With r2SCAN+rVV10, we obtain for thallium bismuth selenide in No. 227 (remark: the crystal is unstable) a negative of the reaction energy for O2 uptake of 3.11 eV per molecule.
With DD-r2SCANH, we obtain for ArCaCl2 in R-3m a calculated VBM–CBM gap of 9.97 eV.
With DFT (PBE), we obtain for K2NiAs2 in Cmcm a mass density of 3.62 g/cm3, an energy above the convex hull of competing phases of 167 meV atom⁻¹, an atomisation energy per atom of 2.75 eV/atom and a total density of states (TDOS) at EF of 0.78 per eV per atom.
With r2SCAN+U, we obtain for ZnFe5O8 in No. 17 a maximum atomic magnetic moment μ_max of 3.97 μ_B, a saturation magnetic polarisation Js of 0.31 T and an E(lowest non-FM order) − E(FM) of -203 meV per magnetic atom. In the lab, Zn0.5Fe2.5O4 (alloy, spinel, Fd-3m) shows a saturation moment per atom of 0.829 μB.
With DFT (r2SCAN), we obtain for Hf4Os2Ir5Si6 in No. 139 a mass density of 14.25 g/cm3, an energy above the convex hull of competing phases of 3 meV atom⁻¹, an atomisation energy per atom of 7.15 eV/atom and a total density of states (TDOS) at EF of 0.53 per eV per atom.
Calculations on TlGeTe2 in No. 15 with r2SCAN+rVV10 yield a total magnetic moment per atom of 0.00 μ_B/atom.
Calculations on Mg3Fe3O8 in No. 166 with r2SCAN+U yield a mass density of 4.19 g/cm3, an energy above the convex hull of competing phases of 52 meV atom⁻¹ and a total density of states (TDOS) at EF of 0.18 per eV per atom.
Calculations on LiBaAsP6 in No. 11 with hybrid DFT (HSE06) yield a calculated direct gap Eg^dir of 2.23 eV.
Calculations on SrMnN in No. 131 with DFT (r2SCAN) yield a formation energy from the elements of -0.67 eV/atom.
With DD-r2SCANH with spin-orbit coupling, we obtain for lutetium oxyiodide in No. 129 a minimum direct energy gap less the fundamental gap with the dielectric-dependent hybrid DD-r²SCANH of 0.28 eV.
With DFT (r2SCAN), we obtain for TlIn5S8 in No. 12 a formation energy from the elements of -0.74 eV/atom.
With DFT (r2SCAN), we obtain for Zr4Ir4Sn3 in No. 215 an atomic volume of 22.8 Å³/atom.
Calculations on HfO2 in C2/m with DFT (r2SCAN) yield a total magnetic moment per atom of 0.00 μ_B/atom.
With DFT (r2SCAN), we obtain for ScCoSi2 in No. 194 an atomic volume of 14.2 Å³/atom.
With r2SCAN+D4, we obtain for HgCN2 in P21/c a total magnetic moment per atom of 0.00 μ_B/atom.
With r2SCAN+U, we obtain for MnTaO3F in No. 9 an atomic volume of 12.5 Å³/atom.